Simulation summary

polar orthorhombic (Pca21) Hf0.5Zr0.5O2 with Y on 6.25% of the cation sites, compensating vacancies on 1.56% of the O sites and uncompensated vacancies on 3.12% of the O sites, stress-free, one quasi-random Hf15Zr15Y2O61 cell, uniform polarization reversal with the polar and spacer layers swapping roles / DFT (r2SCAN) (remark: not checked against measurements; an electronic state is unsure) / end-point energy difference of the switching path (final minus initial) at fixed dopant arrangement 19.1 meV per formula unit / ½ΔP on switching, c-axis component 42.9 μC/cm²
cation-codoped polar orthorhombic ZrO₂ containing In (6.25% of cation sites) and Nb (6.25% of cation sites), stress-free, one quasi-random Zr28In2Nb2O64 cell, uniform polarization reversal with the polar and spacer layers swapping roles / r2SCAN+rVV10 (remark: not checked against measurements) / end-point energy difference of the switching path (final minus initial) at fixed dopant arrangement 1.4 meV per formula unit / ½ΔP on switching, c-axis component 53.6 μC/cm²
polar o-ZrO₂ with 6.25% of the cations replaced by Ge, (111) film at -1% biaxial strain, one quasi-random Zr30Ge2O64 cell, uniform polarization reversal through the tetragonal structure / r2SCAN+rVV10 (remark: not checked against measurements) / end-point energy difference of the switching path (final minus initial) at fixed dopant arrangement 4.3 meV per formula unit / ½ΔP on switching, c-axis component 45.4 μC/cm² / spontaneous polarization Ps perpendicular to the film plane 26.9 μC/cm²
polar o-HfO₂ with 6.25% of the cations replaced by Si, (111) film at -1% biaxial strain, one quasi-random Hf30Si2O64 cell, uniform polarization reversal with the polar and spacer layers swapping roles / DFT (LDA) (remark: not checked against measurements) / end-point energy difference of the switching path (final minus initial) at fixed dopant arrangement 0.0 meV per formula unit / ½ΔP on switching, c-axis component 42.2 μC/cm²
w-AlN:Sc with Sc at 41.7% of cation sites, stress-free, one quasi-random Al28Sc20N48 cell, uniform polarization reversal through the layered hexagonal structure / DFT (r2SCAN) (remark: not checked against measurements) / end-point energy difference of the switching path (final minus initial) at fixed dopant arrangement -2.5 meV per formula unit
cation-codoped polar orthorhombic Hf₀.₅Zr₀.₅O₂ containing Sc (12.5% of cation sites) and Nb (12.5% of cation sites), stress-free, one quasi-random Hf12Zr12Sc4Nb4O64 cell, uniform polarization reversal through the tetragonal structure / DFT (LDA) (remark: not checked against measurements) / end-point energy difference of the switching path (final minus initial) at fixed dopant arrangement -1.7 meV per formula unit / ½ΔP on switching, c-axis component 58.2 μC/cm²
polar orthorhombic Hf₀.₅Zr₀.₅O₂ with both Ge substitution (6.25% of cation sites) and uncompensated O-site vacancies (1.56% of O sites), stress-free, one quasi-random Hf15Zr15Ge2O63 cell, uniform polarization reversal with the polar and spacer layers swapping roles / r2SCAN+rVV10 (remark: not checked against measurements) / end-point energy difference of the switching path (final minus initial) at fixed dopant arrangement 17.9 meV per formula unit / ½ΔP on switching, c-axis component 44.9 μC/cm²
cation-codoped polar orthorhombic ZrO₂ containing Lu (3.12% of cation sites) and Nb (3.12% of cation sites), stress-free, one quasi-random Zr30LuNbO64 cell, uniform polarization reversal with the polar and spacer layers swapping roles / DFT (LDA) (remark: not checked against measurements) / end-point energy difference of the switching path (final minus initial) at fixed dopant arrangement 0.0 meV per formula unit / ½ΔP on switching, c-axis component 56.5 μC/cm²
cation-codoped polar orthorhombic ZrO₂ containing Sc (6.25% of cation sites) and Nb (6.25% of cation sites), stress-free, one quasi-random Zr28Sc2Nb2O64 cell, uniform polarization reversal with the polar and spacer layers swapping roles / DFT (LDA) (remark: not checked against measurements) / end-point energy difference of the switching path (final minus initial) at fixed dopant arrangement 1.3 meV per formula unit / ½ΔP on switching, c-axis component 57.0 μC/cm²
polar Pca2₁ phase of HfO₂ with 3.12 cat.% Sr and compensating vacancies on 1.56% of O sites, (111) film at 0% biaxial strain, one quasi-random Hf31SrO63 cell, uniform polarization reversal with the polar and spacer layers swapping roles / DFT (r2SCAN) (remark: not checked against measurements) / end-point energy difference of the switching path (final minus initial) at fixed dopant arrangement 20.5 meV per formula unit / ½ΔP on switching, c-axis component 47.8 μC/cm²
polar orthorhombic (Pca21) HfO2 with La on 3.12% of the cation sites, Sc on 3.12% of the cation sites and compensating vacancies on 1.56% of the O sites, stress-free, one quasi-random Hf30LaScO63 cell, uniform polarization reversal with the polar and spacer layers swapping roles / DFT-PBEsol (remark: not checked against measurements) / end-point energy difference of the switching path (final minus initial) at fixed dopant arrangement 16.9 meV per formula unit / ½ΔP on switching, c-axis component 49.1 μC/cm²
polar orthorhombic (Pca21) Hf0.5Zr0.5O2 with Sc on 6.25% of the cation sites and compensating vacancies on 1.56% of the O sites, (001) film at +1% biaxial strain, one quasi-random Hf15Zr15Sc2O63 cell, uniform polarization reversal through the tetragonal structure / DFT (r2SCAN) (remark: not checked against measurements) / end-point energy difference of the switching path (final minus initial) at fixed dopant arrangement 6.6 meV per formula unit / ½ΔP on switching, c-axis component 44.9 μC/cm²